Calculated properties

crystal; symmetry; case; theory; crystallographic density D_x [g/cc]; cohesion energy [eV/atom]; electronic density of states at the Fermi level N(E_F) [per eV per atom]
Ni8Rh4SnSb8Te7; P3m1; ISPIN = 1; r2SCAN; 8.13; 3.82; 0.379